{"compound": "FeMn3Ni2", "space_group": "P4/mmm", "system": "+3% (110) biaxial strain", "method": "PBEsol", "remark": "without LO-TO splitting", "highest optical phonon frequency at Γ [cm^-1]": 275}
{"compound": "Ge3Pt6Si", "space_group": "C2/m", "method": "PBEsol", "remark": "without LO-TO splitting", "highest optical phonon frequency at Γ [cm^-1]": 270}
{"compound": "Cd3S2Te2Zn", "space_group": "Pmm2", "method": "PET-MAD-S 1.6 (machine-learned potential)", "remark": "without LO-TO splitting", "highest optical phonon frequency at Γ [cm^-1]": 268}
{"compound": "BaP2S8Ti", "space_group": "P-3", "system": "+3% (0001) biaxial strain", "method": "r²SCAN", "remark": "without LO-TO splitting", "highest optical phonon frequency at Γ [cm^-1]": 607}